Computed values

Calculations on a Sr–Sn defect pair (Sr(Hf)–Sn(Hf)) in monoclinic HfO2 (space group P21/c, no. 14) (charge -1, spin 1/2, about C1 symmetry, nucleus: O with 1 O at 2.12 Å and 3 Hf at 2.14 to 2.19 Å, with the most spin) with r2SCAN on HSE06 geometries (remark: this charge is never the stable one) yield a quadrupole coupling eQVzz/h of ¹⁷O of -7.46 MHz and a net spin on the atom (in its Voronoi cell) of 0.506 electrons.
Calculations on Mg on Zr's site next to interstitial H in monoclinic ZrO2 (space group P21/c) (charge 0, spin 1/2, about C1 symmetry, nucleus: O with 1 Mg at 2.12 Å and 3 Zr at 2.15 to 2.26 Å, 2.61 Å from the atom with the most spin) with r2SCAN on HSE06 geometries (remark: this charge is never the stable one; the sign means little, as η is near 1) yield a quadrupole coupling eQVzz/h of ¹⁷O of -0.93 MHz.